{"compound": "SiPBr", "space_group": "Pmn21, no. 31", "method": "r2SCAN+rVV10", "shortest Si–Br distance [angstrom]": 2.23, "shortest Si–P distance [angstrom]": 2.25}
{"compound": "RbAs2Cl8", "space_group": "C2/m", "method": "r2SCAN+rVV10", "shortest As–Cl distance [angstrom]": 2.18, "shortest Rb–Cl distance [angstrom]": 3.41}
{"compound": "TlHgCdCl5", "space_group": "C2/c, no. 15", "method": "r2SCAN+rVV10", "shortest Hg–Cl distance [angstrom]": 2.50, "shortest Cd–Cl distance [angstrom]": 2.54, "shortest Tl–Cl distance [angstrom]": 3.08}
{"compound": "Ni8Ge2Sb", "space_group": "C2/m, no. 12", "method": "r²SCAN", "shortest Ni–Ge distance [angstrom]": 2.33, "shortest Ni–Sb distance [angstrom]": 2.52}
{"compound": "LiPdBr6", "space_group": "C2/m", "method": "r2SCAN+rVV10", "shortest Pd–Br distance [angstrom]": 2.47, "Br–Br nearest-neighbor distance [angstrom]": 2.48, "shortest Li–Br distance [angstrom]": 2.56}
{"compound": "Ca11AlSb9", "space_group": "Iba2", "method": "r2SCAN+rVV10", "shortest Al–Sb distance [angstrom]": 2.73, "Sb–Sb nearest-neighbor distance [angstrom]": 2.85, "shortest Ca–Sb distance [angstrom]": 3.03}
{"compound": "Ta4Cr3Fe", "space_group": "Pmmm, no. 47", "method": "r²SCAN", "shortest Ta–Fe distance [angstrom]": 2.64, "shortest Ta–Cr distance [angstrom]": 2.65}
{"compound": "CsHgF4", "space_group": "C2/c, no. 15", "method": "r²SCAN", "shortest Hg–F distance [angstrom]": 2.04, "shortest Cs–F distance [angstrom]": 2.94}
{"compound": "Pd5Ag2Au2", "space_group": "P-1, no. 2", "method": "r²SCAN", "Pd–Pd nearest-neighbor distance [angstrom]": 2.78, "shortest Pd–Ag distance [angstrom]": 2.80, "shortest Pd–Au distance [angstrom]": 2.80}
{"compound": "Zr4NbRu5", "space_group": "P4/mmm, no. 123", "method": "r²SCAN", "shortest Nb–Ru distance [angstrom]": 2.76, "shortest Zr–Ru distance [angstrom]": 2.80}
{"compound": "InGaMo2O8", "space_group": "P-3m1, no. 164", "method": "r2SCAN+U", "shortest Mo–O distance [angstrom]": 1.72, "shortest Ga–O distance [angstrom]": 1.95, "shortest In–O distance [angstrom]": 2.90}
{"compound": "Ca2Pd3Sb4", "space_group": "I4/mmm, no. 139", "method": "r²SCAN", "shortest Pd–Sb distance [angstrom]": 2.60, "shortest Ca–Pd distance [angstrom]": 3.24, "shortest Ca–Sb distance [angstrom]": 3.27}